First-principles data

PBEsol predicts that Ru₂BiTiO₆ [R3] has a formation energy of -1.5 eV per atom.